First-principles data

single Zr adatom at a triangular-microfacet step edge (B step) on the (111) face of Rh / PBEsol (remark: the same calculation in r2SCAN+rVV10 missed its lab check on barriers) / hop barrier on the terrace at the top of the step 0.292 eV / energy barrier for hops parallel to the step, at its lower edge 0.326 eV / E_hop for descent over the step (from the upper edge) 0.953 eV / Ehrlich-Schwoebel (ES) barrier, hopping mechanism, as descent saddle minus terrace saddle 0.827 eV / energy barrier for an adatom at the upper step edge to descend by exchange with a step-edge atom 0.326 eV / Ehrlich–Schwöbel barrier via atomic exchange (saddle-point energy at the step minus that on the terrace) 0.200 eV
stepped Au(100) surface with a single Ni adatom at a close-packed step / RPBE (remark: the same calculation in r2SCAN+rVV10 missed its lab check on barriers) / hop barrier on the terrace at the top of the step 0.900 eV / energy barrier for hops parallel to the step, at its lower edge 0.565 eV / E_hop for descent over the step (from the upper edge) 1.023 eV / Ehrlich-Schwoebel (ES) barrier, hopping mechanism, as descent saddle minus terrace saddle 0.094 eV / energy barrier for an adatom at the upper step edge to descend by exchange with a step-edge atom 0.123 eV / Ehrlich–Schwöbel barrier via atomic exchange (saddle-point energy at the step minus that on the terrace) -0.806 eV
isolated Al adatom at the A step of stepped Pd(111) (square microfacet) / RPBE (remark: the same calculation in r2SCAN+rVV10 missed its lab check on barriers; the adatom is metastable, as it's lower once it enters or rearranges the surface; the slab's magnetism may be an artefact) / hop barrier on the terrace at the top of the step 0.148 eV / energy barrier for hops parallel to the step, at its lower edge 0.590 eV / E_hop for descent over the step (from the upper edge) 0.551 eV / Ehrlich-Schwoebel (ES) barrier, hopping mechanism, as descent saddle minus terrace saddle 0.477 eV / energy barrier for an adatom at the upper step edge to descend by exchange with a step-edge atom 0.053 eV / Ehrlich–Schwöbel barrier via atomic exchange (saddle-point energy at the step minus that on the terrace) -0.021 eV